Simulation summary

| Formula | Symmetry | Method | Relative energy vs. the P321 polymorph [meV atom⁻¹] |
|---|---|---|---|
| MoAl₅ | R3̄c, No. 167 | PET-MAD-S 1.6 (machine-learned potential) | -0.02 |